At the RPBE+SOC level, a face-centered cubic Pt(110) slab (9.7 Å thick layer) shows a vacuum work function of 5.01 eV. When it is measured, the work function is 5.5 eV (single crystal, (110) face).